Simulation summary

When GaAgCa2N (P2_1/m, no. 11) is calculated with PBEsol, the atomic volume is 19.1 Å3/atom.